Calculated properties

aqueous [CaCl(H2O)6]⁺, pentagonal bipyramidal, singlet | ωB97M-V/SMD//B3LYP-D4 with no outer waters | intrinsic atomic orbital charge on Ca 1.74 e | intrinsic atomic orbital charge on the Cl ligand -0.92 e | mean intrinsic atomic orbital charge per water ligand 0.03 e | intrinsic atomic orbital charge on the most positive H 0.428 e